| compound | space group | theory | result |
|---|---|---|---|
| Mg₂HfZr₃In₂ | #69 | DFT (r2SCAN) | density 6.993 g/cm³; average nearest-neighbor distance ⟨dNN⟩ 3.114 Å; lattice parameter a 8.804 Å; lattice parameter b 8.810 Å; cell length c 8.944 Å; average distance between Zr and its 12 nearest neighbours 3.130 Å |
| Zr₆NbBi | #38 | DFT (r2SCAN) | density 7.779 g/cm³; average nearest-neighbor distance ⟨dNN⟩ 2.989 Å; lattice parameter a 5.010 Å; lattice parameter b 6.969 Å; cell length c 10.39 Å; average distance between Zr and its 10 nearest neighbours 3.151 Å |
| Fe₂Rh₈Zn₂Sn₃Pb | #139 | DFT (PBEsol) | density 11.35 g/cm³; average nearest-neighbor distance ⟨dNN⟩ 2.687 Å; lattice parameter a 5.911 Å; cell length c 13.64 Å; average distance between Pb and its 12 nearest neighbours 2.800 Å; average distance between Sn and its 12 nearest neighbours 2.778 Å |
| NaLi₃H₁₂Si₈O₂₄ | #1 | DFT (r2SCAN) | density 2.263 g/cm³; average nearest-neighbor distance ⟨dNN⟩ 1.385 Å; lattice parameter a 6.993 Å; lattice parameter b 8.424 Å; cell length c 9.726 Å; average distance between Na and its 5 nearest neighbours 2.350 Å |
| YScSi₃Ge₃ | #12 | DFT (r2SCAN) | density 4.820 g/cm³; average nearest-neighbor distance ⟨dNN⟩ 2.534 Å; lattice parameter a 20.48 Å; lattice parameter b 3.869 Å; cell length c 7.582 Å; lattice parameter β (conventional cell) 90.07 ° |
| BaCa₇Pb₁₆ | #6 | DFT (r2SCAN) | density 8.108 g/cm³; average nearest-neighbor distance ⟨dNN⟩ 3.218 Å; lattice parameter a 9.258 Å; lattice parameter b 7.038 Å; cell length c 11.74 Å; lattice parameter β (conventional cell) 92.54 ° |
| Tl₂VCl₅F | #107 | DFT (r2SCAN) | density 4.800 g/cm³; average nearest-neighbor distance ⟨dNN⟩ 2.436 Å; lattice parameter a 7.091 Å; cell length c 9.025 Å; mean nearest-neighbour (NN) separation for fluorine 1.778 Å; mean nearest-neighbour (NN) separation for chlorine 2.328 Å |
| Rb₂ZrBr₅Cl | #107 | hybrid DFT (HSE06) | density 3.639 g/cm³; average nearest-neighbor distance ⟨dNN⟩ 2.853 Å; lattice parameter a 7.701 Å; cell length c 10.73 Å; mean nearest-neighbour (NN) separation for bromine 2.630 Å; mean nearest-neighbour (NN) separation for chlorine 2.445 Å |
| AlGa₃S₄F₄ | #156 | HSE06+D3 | density 3.137 g/cm³; average nearest-neighbor distance ⟨dNN⟩ 1.915 Å; lattice parameter a 7.262 Å; cell length c 5.104 Å; mean nearest-neighbour (NN) separation for gallium 1.760 Å; mean nearest-neighbour (NN) separation for aluminum 1.650 Å |
| Y4Ni3Ga | Pmm2 | DFT (PBEsol) | density 6.181 g/cm³; average nearest-neighbor distance ⟨dNN⟩ 2.682 Å; lattice parameter a 3.727 Å; lattice parameter b 4.232 Å; cell length c 10.24 Å; average distance between Ni and its 2 nearest neighbours 2.539 Å |
| Rh₄P₄Se₃S | #146 | hybrid DFT (HSE06) | density 7.050 g/cm³; average nearest-neighbor distance ⟨dNN⟩ 2.278 Å; lattice parameter a 8.105 Å; cell length c 9.993 Å; average distance between Se and its 4 nearest neighbours 2.420 Å; average distance between S and its 4 nearest neighbours 2.375 Å |
| Ti5Cu3 | Im-3m | DFT (r2SCAN) | density 6.044 g/cm³; average nearest-neighbor distance ⟨dNN⟩ 2.677 Å; lattice parameter a 6.182 Å; average distance between Cu and its 8 nearest neighbours 2.677 Å |